Calculated properties

According to binary-encounter-Bethe (BEB) theory on G0W0 levels//ωB97X-D3(BJ), gaseous AlH2(PH3) (name: dihydrido(phosphine)aluminium) (remark: this method missed its lab check) has a peak total electron-impact ionization cross section of 10.1 Å².

According to binary-encounter-Bethe (BEB) theory on G0W0 levels//ωB97X-D3(BJ), gaseous Fe(C2H4)(CO)4 (name: tetracarbonyl(ethylene)iron) (remark: not checked against measurements) has a peak total electron-impact ionization cross section of 21.4 Å² and an electron energy at the peak of the ionization cross section of 92 eV.

At the binary-encounter-Bethe (BEB) theory on G0W0 levels//ωB97X-D3(BJ) level, gaseous Fe(CO)3(thf) (name: tricarbonyl(tetrahydrofuran)iron) (remark: not checked against measurements) shows a peak total electron-impact ionization cross section of 26.2 Å² and an electron energy at the peak of the ionization cross section of 88 eV.

At the binary-encounter-Bethe (BEB) theory on Hartree-Fock orbitals with an ωB97M-V threshold level, gaseous SiF3(O2CH) (name: trifluoro(formato)silane) (remark: this method missed its lab check) shows a peak total electron-impact ionization cross section of 8.74 Å².